First-principles data

Compound	Space group	Method	Result	measured
cubic perovskite LiTaO3	-	HSE06@PBE	computed electronic band gap 4.1 eV	LiTaO3 (R3c): band gap 4.7 eV
AuAgSn2	P3m1	PBEsol	mean atomic volume 23 Å³/atom	-